PBEsol predicts that hexagonal Ba2SrZr3O9 (space group P63/mmc, hexagonal) has a hole mass (harmonic mean over directions) of 1.617 m_e and a highest zone-centre vibration of the computed cell of 837.6 cm⁻¹.

r²SCAN+SOC predicts that hexagonal Hf2GaC (space group P63/mmc, hexagonal) has a density of states within about 0.2 eV of the Fermi level of 0.267 states/eV per atom.